DFT results

Task: estimate the r²SCAN+U result for As1 K1 Ni1 O4 [R-3] (calculated at 300 K).
Answer: 50% thermal conductivity accumulation frequency 51 1/cm and 90% thermal conductivity accumulation frequency 130 1/cm

Task: estimate the r²SCAN+rVV10 result for KPrS2 [R-3m] (at 300 K).
Answer: 50% thermal conductivity accumulation frequency 66 1/cm and 90% thermal conductivity accumulation frequency 123 1/cm

Task: estimate the r²SCAN+U result for MnO2 [P42/m] (at 600 K).
Answer: 50% thermal conductivity accumulation frequency 102 1/cm and 90% thermal conductivity accumulation frequency 287 1/cm

Q: What does r²SCAN+rVV10 give for CuPt-ordered InAs0.5P0.5 (calculated at 600 K)?
A: The 50% thermal conductivity accumulation frequency is 37 1/cm and the 90% thermal conductivity accumulation frequency is 79 1/cm.

Task: estimate the r²SCAN result for Cs2NaVO4 [P21/m] (at 300 K).
Answer: 50% thermal conductivity accumulation frequency 30 1/cm and 90% thermal conductivity accumulation frequency 123 1/cm

Task: estimate the r²SCAN+rVV10 result for Al3 As1 Te3 [Cm] (calculated at 300 K).
Answer: 50% thermal conductivity accumulation frequency 52 1/cm and 90% thermal conductivity accumulation frequency 96 1/cm

Q: What does r²SCAN give for Ca3 In1 P3 [Pnma] (calculated at 600 K)?
A: The 50% thermal conductivity accumulation frequency is 46 1/cm and the 90% thermal conductivity accumulation frequency is 153 1/cm.

Task: estimate the r²SCAN+rVV10 result for germanium disulfide [Ibam] (calculated at 600 K).
Answer: 50% thermal conductivity accumulation frequency 102 1/cm and 90% thermal conductivity accumulation frequency 234 1/cm

Q: What does r²SCAN give for ordered InSn0.5Si0.5P2 [Fmm2] (calculated at 600 K)?
A: The 50% thermal conductivity accumulation frequency is 38 1/cm and the 90% thermal conductivity accumulation frequency is 81 1/cm.

Task: estimate the r²SCAN+rVV10 result for S1 Se2 Zr1 [P2_1/m] (calculated at 600 K).
Answer: 50% thermal conductivity accumulation frequency 44 1/cm and 90% thermal conductivity accumulation frequency 113 1/cm

Q: What does r²SCAN+U give for TbCoO3 [Pnma] (at 600 K)?
A: The 50% thermal conductivity accumulation frequency is 71 1/cm and the 90% thermal conductivity accumulation frequency is 273 1/cm.

Task: estimate the r²SCAN+rVV10 result for Ba3 S1 Se2 [C2/c] (calculated at 600 K).
Answer: 50% thermal conductivity accumulation frequency 41 1/cm and 90% thermal conductivity accumulation frequency 83 1/cm